Calculated properties

crystal & space group & system & theory & remark & surface formation energy [J m⁻²] \\
\hline
Hf3Si & P42/n & (120) surface & r2SCAN+rVV10 & - & 2.29 \\
SnZn$_{2}$SiP$_{4}$ & I$\bar{4}$, tetragonal & (114) facet & r2SCAN+rVV10 & - & 1.14 \\
dinickel nitride (Ni$_{2}$N) & Pnnm, orthorhombic & (111) facet & r²SCAN & - & 0.91 \\
Tb$_{4}$GeSi$_{3}$ & Pmm2, orthorhombic & (110) facet & r²SCAN & - & 1.17 \\
VSe$_{2}$I$_{2}$ & C2/m, monoclinic & (101) facet & r2SCAN+rVV10 & - & 0.21 \\
SnMo$_{7}$W$_{24}$ & Fm$\bar{3}$m, cubic & (311) facet & PBEsol & - & 3.64 \\
titanium trisulfide (TiS$_{3}$) & P2$_{1}$/m, monoclinic & (201) facet & r2SCAN+rVV10 & - & 0.34 \\
SnZrO$_{4}$ & Cmmm, orthorhombic & (110) facet & r²SCAN & - & 1.37 \\
Al$_{3}$NiHf$_{2}$ & R$\bar{3}$m, rhombohedral & (11$\bar{2}$3) facet, non-spin-polarized & r²SCAN & - & 2.01 \\
IrNiMg & Imma, orthorhombic & (101) facet & r2SCAN+rVV10 & - & 2.04 \\
CuIn3Se5 & P1 & (110) surface & r²SCAN & - & 0.44 \\
Ca2CuGe & Amm2 & (001) surface & r²SCAN & - & 0.56 \\
Be$_{2}$CaN$_{2}$ & P$\bar{3}$m1, trigonal & (10$\bar{1}$1) facet & r²SCAN & - & 0.63 \\
MgSe$_4$Sm$_2$(111) slab & No. 227 & - & r2SCAN+rVV10 & - & 0.78 \\
Sn$_{4}$Y$_{5}$ & Pnma, orthorhombic & (001) facet & r²SCAN & - & 1.12 \\
Ni$_{2}$Hf$_{2}$Si$_{3}$ & Cmcm, orthorhombic & (112) facet, non-spin-polarized & r²SCAN & - & 1.62 \\
Tm$_{2}$CaTe$_{4}$ & P2/m, monoclinic & (110) facet & r²SCAN & - & 0.48 \\
Nb$_{3}$ZrN$_{4}$ & P$\bar{6}$m2, hexagonal & (21$\bar{3}$0) facet & r²SCAN & - & 2.74 \\
Rh$_{3}$Sr$_{2}$P$_{3}$ & Immm, orthorhombic & (001) facet & r²SCAN & - & 0.89 \\
PdLaSb$_{2}$ & P4/nmm, tetragonal & (103) facet & r²SCAN & - & 0.76 \\
Ga$_{2}$Cd$_{2}$Se$_{5}$ & P2$_{1}$, monoclinic & (20$\bar{1}$) facet & r2SCAN+rVV10 & - & 0.51 \\
Ga$_{2}$TeSe$_{2}$ & I4$_{1}$md, tetragonal & (110) facet & r2SCAN+rVV10 & may be polar & 0.71 \\
Ti$_{3}$La$_{2}$O$_{9}$ & Pmmm, orthorhombic & (010) facet & r²SCAN & - & 1.13 \\
La$_{2}$BaO$_{4}$ & Pnma, orthorhombic & (302) facet & r²SCAN & - & 0.83 \\
CdCa$_{2}$As$_{2}$ & Cmc2$_{1}$, orthorhombic & (001) facet & r2SCAN+rVV10 & may be polar & 0.88 \\
AlCr$_{4}$ & I4/m, tetragonal & (210) facet & r²SCAN & - & 2.58 \\
Heusler SnFeCo$_{2}$ & Fm$\bar{3}$m, cubic & (110) facet & r²SCAN & - & 1.72 \\
Mn3Ir & P63/mmc & (10-13) surface & r²SCAN & - & 1.97 \\
In$_{2}$BaF$_{8}$ & C2/m, monoclinic & (001) facet & r²SCAN & - & 0.53 \\
GaCoHf & P$\bar{6}$2m, hexagonal & (11$\bar{2}$1) facet & r²SCAN & - & 2.01 \\
Co$_{5}$Sc$_{2}$B$_{4}$ & Fmmm, orthorhombic & (010) facet, non-spin-polarized & r²SCAN & - & 2.46 \\
Hg$_{3}$MgTe$_{4}$ & P$\bar{4}$3m, cubic & (100) facet & r2SCAN+rVV10 & - & 0.23 \\